crystal, case, functional, remark, result
"RuCp2 adsorbed on bare TiN(111), ending in Ti", "not dissociated, surface concentration 1.08E14 cm-2", r2SCAN+rVV10, "partly dissociated, with a bond stretched by over 18%; may include a change of the slab's magnetic state; the slab's magnetism is unchecked; the slab's magnetism is probably much exaggerated; at best metastable, as a reacted form is lower in r2SCAN+rVV10", "deformation energy of the substrate 0.43 eV; adsorbate deformation energy 8.19 eV; interaction energy (E_int) of the distorted fragments, adsorbate and surface -12.94 eV; ΔEc,nl on adsorption (nonlocal dispersion term) -1.00 eV"
"SiI4 adsorbed on Si(111), with one H on each top Si atom", "coverage 0.87 per nm², intact", r2SCAN+rVV10, -, "deformation energy of the substrate 0.00 eV; adsorbate deformation energy 0.00 eV; interaction energy (E_int) of the distorted fragments, adsorbate and surface -0.41 eV; ΔEc,nl on adsorption (nonlocal dispersion term) -0.34 eV; adsorption-induced change in zero-point energy 0.01 eV; maximum harmonic frequency of the adsorbate 407 1/cm"
SiHCl3 adsorbed on amorphous SiO2 with 4.1 Si-CH3 per nm², "coverage 0.69 per nm², intact", r2SCAN+rVV10, "one small patch, and a learned potential made the glass", "deformation energy of the substrate 0.02 eV; adsorbate deformation energy 0.00 eV; interaction energy (E_int) of the distorted fragments, adsorbate and surface -0.46 eV; ΔEc,nl on adsorption (nonlocal dispersion term) -0.40 eV; adsorption-induced change in zero-point energy 0.02 eV; maximum harmonic frequency of the adsorbate 2301 1/cm"
NH adsorbed on amorphous Al2O3 with 7.2 OH per nm², "coverage 0.90 per nm², intact", r2SCAN+rVV10, "one small patch, and a learned potential made the glass; the surface is metastable, as it has a lower form; at best metastable, as a reacted form is lower in r2SCAN+rVV10; a bond of the surface opens", "deformation energy of the substrate 2.57 eV; adsorbate deformation energy 0.02 eV; interaction energy (E_int) of the distorted fragments, adsorbate and surface -3.89 eV; ΔEc,nl on adsorption (nonlocal dispersion term) -0.09 eV; adsorption-induced change in zero-point energy 0.23 eV; maximum harmonic frequency of the adsorbate 3548 1/cm"
Si(nPr)(OMe)3 adsorbed on bare Cu(111), "coverage 0.67 per nm², intact", r2SCAN+rVV10, -, "deformation energy of the substrate 0.07 eV; adsorbate deformation energy 0.12 eV; interaction energy (E_int) of the distorted fragments, adsorbate and surface -1.48 eV; ΔEc,nl on adsorption (nonlocal dispersion term) -0.73 eV"
"Si(OEt)4 adsorbed on fluorinated monoclinic HfO2(001), with 7.6 bridging F per nm²", "not dissociated, surface concentration 0.95E14 cm-2", r2SCAN+rVV10, "one of several forms of this termination; the surface is metastable, as it has a lower form; at best metastable, as a reacted form is lower in r2SCAN+rVV10", "deformation energy of the substrate 0.74 eV; adsorbate deformation energy 3.10 eV; interaction energy (E_int) of the distorted fragments, adsorbate and surface -5.85 eV; ΔEc,nl on adsorption (nonlocal dispersion term) -1.04 eV"
"SiH2I2 adsorbed on Ru(0001), with a quarter layer of O in hcp hollows (2×2)", "coverage 0.99 per nm², intact", r2SCAN+rVV10, "at best metastable, as a reacted form is lower in r2SCAN+rVV10", "deformation energy of the substrate 0.22 eV; adsorbate deformation energy 1.38 eV; interaction energy (E_int) of the distorted fragments, adsorbate and surface -2.98 eV; ΔEc,nl on adsorption (nonlocal dispersion term) -0.53 eV; adsorption-induced change in zero-point energy 0.01 eV; maximum harmonic frequency of the adsorbate 2210 1/cm"
"BF₃ on Si₀.₅Ge₀.₅(100)-(2×1):Cl, one Cl on every dimer atom", "not dissociated, surface concentration 0.82E14 cm-2", r2SCAN+rVV10, one random arrangement of the alloy, "deformation energy of the substrate 0.01 eV; adsorbate deformation energy 0.00 eV; interaction energy (E_int) of the distorted fragments, adsorbate and surface -0.22 eV; ΔEc,nl on adsorption (nonlocal dispersion term) -0.12 eV; adsorption-induced change in zero-point energy 0.01 eV; maximum harmonic frequency of the adsorbate 1450 1/cm"
CO on chlorinated rutile TiO₂(110) (2.6 terminal Cl and 2.6 bridging Cl per nm²), "not dissociated, surface concentration 0.87E14 cm-2", r2SCAN+rVV10, -, "deformation energy of the substrate 0.07 eV; adsorbate deformation energy 0.00 eV; interaction energy (E_int) of the distorted fragments, adsorbate and surface -0.69 eV; ΔEc,nl on adsorption (nonlocal dispersion term) -0.18 eV; adsorption-induced change in zero-point energy 0.06 eV; maximum harmonic frequency of the adsorbate 2227 1/cm"